Calculated properties

Crystal  Space group  System  Method  Remark  Result
Tc3Se4I  P21/c  O on I's site, in the growth that favours it most  r2SCAN+rVV10 with HSE06 band edges  -  formation energy E_f of the defect with charge +2 for a Fermi level at the top of the valence band 2.42 eV; formation energy E_f of the defect with charge +1 for a Fermi level at the top of the valence band 2.10 eV; formation energy E_f of the defect with charge 0 for a Fermi level at the top of the valence band 2.03 eV; formation energy E_f of the defect with charge -1 for a Fermi level at the top of the valence band 2.67 eV
orthorhombic Sr₂PO₃N  Pnma  O vacancy (VO), Wyckoff position 8d at (0.23, 0.53, 0.33)  DD-RSH-CAM  further charges may be stable  double donor level (1+/2+) above Ev 2.34 eV; double donor level (1+/2+) below Ec 4.35 eV; donor level (0/1+) above Ev 2.73 eV; donor level (0/1+) below Ec 3.95 eV; transition level (2-/0) above Ev 5.72 eV; transition level (2-/0) below Ec 0.97 eV
Re6Se7I4  R3c  Se vacancy, site 18b at 0.07 0.37 0.17  r2SCAN+rVV10 with HSE06 band edges  -  ZPL (h⁺ capture at q = -1) 2.14 eV; E_rel (h⁺ capture at q = -1) 0.06 eV; luminescence peak if a centre of charge -1 captures a hole radiatively 2.08 eV; PL FWHM (300 K, hole capture, initial charge -1) 0.13 eV
monoclinic Cd₂ZnTe₃(0 1 0) surface  Cc  CdZnTe₂ termination above Te  r2SCAN+rVV10  -  out-of-plane displacement of outer cadmium atoms (positive away from the slab centre) -0.52 angstrom; out-of-plane displacement of outer tellurium atoms (positive away from the slab centre) 0.22 angstrom; out-of-plane displacement of outer zinc atoms (positive away from the slab centre) -0.58 angstrom
LaIn0.875Sc0.125O3  Pnma  random alloy  DFT-r2SCAN  -  V/N 14.0 Å^3/atom
monoclinic Ho₂Si₄CN₆  P2₁/c  vanadium atom occupying a Ho lattice site, at (0.16, 0.09, 0.42), Wyckoff 4e, for the growth condition that minimizes the defect's E_f  r2SCAN with HSE06 band edges  -  formation energy for EF in the middle of the band gap 2.10 eV
diamond-cubic Ge  Fd3̄m  S–Ga complex (SGe–GaGe)  DFT-HSE06  -  E_bind for Ga_Ge¹⁻ + S_Ge²⁺ -> (Ga_Ge-S_Ge)¹⁺ (isolated defects minus complex) 1.04 eV; E_bind for Ga_Ge¹⁻ + S_Ge¹⁺ -> (Ga_Ge-S_Ge)⁰ (isolated defects minus complex) 0.77 eV; E_bind for Ga_Ge¹⁻ + S_Ge⁰ -> (Ga_Ge-S_Ge)¹⁻ (isolated defects minus complex) 0.56 eV
W2MoCoB3  Cmcm  (100) surface, ending in W2MoCoB3 over W2MoCoB3  DFT-r2SCAN  -  mean of the two principal surface stresses (tension positive) 3.1 N/m